Formula, Space group, Method, Heat of formation [eV per atom]
zirconium telluride (Zr3Te2), I4/mmm, r2SCAN, -0.84
Nd11Se8S8, P-4, r2SCAN, -2.27
Cu5O5N, P-1, r2SCAN+U+rVV10, -0.64
Li4Mg2GeSe2, I-4m2, r2SCANh, -1.00
CsNaUS3, Cmcm, r2SCAN+rVV10, -1.60
Ge3Mo2O9, P-1, r2SCAN+U, -1.85
nickel iridium germanide (NiIrGe2), Pmc21, r2SCAN+rVV10, -0.32
Cs-Sr-Mg-Sn compound CsSrMg2Sn2, P4/nmm, r2SCAN+rVV10, -0.48
NaSb2Te2, R-3m, r2SCAN+rVV10, -0.38
bismuth nickel oxide (Bi2NiO4), P4/ncc, r2SCAN+U, -1.26
Cs7CuPt4Br8Cl16, Cm, HSEsol, -1.23
Be6BN4, R3m, r2SCAN, -0.96